RPBE//r2SCAN+rVV10 predicts that the reaction Hf(HCOO)* + HCOOH(g) → Hf(HCOO)2* + H* (on O) at a top Hf atom (originally bonded to 6 O) on bare monoclinic HfO2(-111) (1.31 nm² cell) (remark: not checked against measurements; a state may be metastable) has a ΔE$_{rxn}$ for the ligand-uptake step of -0.51 eV.
r2SCAN+rVV10 gives the reaction Al(HCOO)2* + HCOOH(g) → Al(HCOO)3* + H* (on O) at a top Al atom (originally bonded to 3 O) on clean a-Al$_2$O$_3$ (surface unit cell of 1.11 nm²) (remark: not checked against measurements; one patch of a glass that a learned potential made) a ΔE$_{rxn}$ for the ligand-uptake step of -1.57 eV.
r2SCAN+rVV10 predicts that the reaction Hf* + Htfac(g) → Hf(tfac)* + H* (on O) (tfac = trifluoroacetylacetonate) at a top Hf atom (originally bonded to 6 O) on uncovered monoclinic HfO$_2$ ($\bar{1}$11) (surface unit cell of 1.31 nm²) (remark: not checked against measurements) has a ΔE$_{rxn}$ for the ligand-uptake step of -3.02 eV.
rev-vdW-DF2//r2SCAN+rVV10 gives the reaction AlI2* + F* + HI(g) → AlI3* + HF(g) at a top Al atom (originally bonded to 5 F) on AlF$_3$ (amorphous) (surface unit cell of 1.39 nm²) (remark: not checked against measurements; a state may be metastable; one site of one small amorphous model) a ΔE$_{rxn}$ for the ligand-uptake step of 1.38 eV.
rev-vdW-DF2//r2SCAN+rVV10 gives the reaction Zr(hfac)* + F* + Hhfac(g) → Zr(hfac)2* + HF(g) at the added Zr atom (originally bonded to 6 F) on β-ZrF4(100) with one added ZrF4 unit (1.54 nm² cell) (remark: not checked against measurements) a ΔE$_{rxn}$ for the ligand-uptake step of -0.21 eV.
rev-vdW-DF2//r2SCAN+rVV10 gives the reaction Ti(CH3)2* + F* + Al(CH3)3(g) → Ti(CH3)3* + AlF(CH3)2(g) at a top Ti atom (originally bonded to 4 O and 2 F) on fluorinated anatase TiO$_2$(101) at an F density of 10.3 per nm² (surface unit cell of 1.16 nm²) (remark: not checked against measurements; a state may be metastable) a ΔE$_{rxn}$ for the ligand-uptake step of 1.56 eV.
RPBE//r2SCAN+rVV10 gives the reaction In(acac)* + F* + Hacac(g) → In(acac)2* + HF(g) at a top In atom (originally bonded to 3 O and 3 F) on F-covered bixbyite In$_2$O$_3$(111) with 3.4 F atoms per nm² (surface unit cell of 1.78 nm²) (remark: not checked against measurements; a state may be metastable) a ΔE$_{rxn}$ for the ligand-uptake step of 1.58 eV.
rev-vdW-DF2//r2SCAN+rVV10 predicts that the reaction Hf* + F* + HBr(g) → HfBr* + HF(g) at the added Hf atom (originally bonded to 6 F) on HfF$_4$(100) with an extra HfF$_4$ formula unit (surface unit cell of 1.52 nm²) (remark: not checked against measurements) has a ΔE$_{rxn}$ for the ligand-uptake step of 0.30 eV.